Simulation summary

With HSE, we obtain for CsTlPdF6 (F-43m) a theoretical band gap E_g of 2.4 eV.
With r²SCAN, we obtain for trigonal ZrPb3S2 (P-3m1) a theoretical band gap E_g of 0.0 eV.